| Formula | Space group | Case | Method | Remark | Result |
|---|---|---|---|---|---|
| MnPtNi4 | Cmmm | +1.5% uniaxial strain along [100] | r²SCAN | - | DOS within ~0.2 eV of E_F 0.722 states/eV per atom; spin polarization near E_F -50.14 %; largest on-site spin moment 3.817 μB; energy relative to the unstrained structure 1.343 meV/atom; uniaxial tensile stress (negative in compression) 2.455 GPa |
| AlSb | P63/mmc | +1% equibiaxial strain in (0001) | DFT-LDA | - | DOS within ~0.2 eV of E_F 0.377 states/eV per atom; mean magnitude of the group velocity on the Fermi surface 8.010 10⁵ m/s; ⟨σ_∥⟩ (tension positive) 0.573 GPa |
| Rh2CuAl | P4/mmm | - | HSE | - | DOS within ~0.2 eV of E_F 0.600 states/eV per atom; mean magnitude of the group velocity on the Fermi surface 4.337 10⁵ m/s |
| PtAg3Zn4 | P4/mmm | - | r²SCAN | - | DOS within ~0.2 eV of E_F 0.272 states/eV per atom |
| TiV3 | P4/nmm | - | DFT-LDA | - | DOS within ~0.2 eV of E_F 1.700 states/eV per atom |
| CaScAu2Ga2 | P-3m1 | under 8 GPa pressure | r²SCAN+SOC | - | DOS within ~0.2 eV of E_F 0.363 states/eV per atom |
| SrPtZn2Ga | Imm2 | - | HSE12+SOC | - | DOS within ~0.2 eV of E_F 0.354 states/eV per atom |
| LiCo2Ge | Fm-3m | - | MS2 | - | DOS within ~0.2 eV of E_F 0.348 states/eV per atom; mean magnitude of the group velocity on the Fermi surface 5.936 10⁵ m/s |
| PdAgO2 | Pmmm | +1% equibiaxial strain in (001) | r²SCAN | - | DOS within ~0.2 eV of E_F 0.384 states/eV per atom; mean magnitude of the group velocity on the Fermi surface 3.462 10⁵ m/s; energy relative to the unstrained structure 1.293 meV/atom; ⟨σ_∥⟩ (tension positive) 1.555 GPa |
| Ti4SeS | P-6m2 | keeping the Hf4SeS lattice | HSE03 | doubtful: the average over energy may be far from the value at the Fermi level itself, and can even change the other way | DOS within ~0.2 eV of E_F 0.709 states/eV per atom |
| Ir2AuZn3 | P4/mmm | - | GGA-PBEsol | - | DOS within ~0.2 eV of E_F 0.285 states/eV per atom; arithmetic mean of the Voigt and Reuss shear moduli 65.90 GPa; Young's modulus (Voigt–Reuss–Hill average) 178.0 GPa; second-order elastic constant C11 237.0 GPa; second-order elastic constant C12 188.5 GPa; second-order elastic constant C13 164.2 GPa |
| NbC | Pm-3m | - | rMS-RPBEl | - | DOS within ~0.2 eV of E_F 1.012 states/eV per atom |